DFT results

[SevenNet-0 (machine-learned potential)] ordered Sr0.5Ca0.5SnO3 in P4/mmm: shear modulus (Hill average) = 78.57 GPa, Young's modulus (Hill average) = 199.2 GPa, elastic constant C11 = 271.8 GPa, elastic constant C12 = 80.38 GPa, elastic constant C13 = 77.00 GPa, elastic constant C33 = 273.2 GPa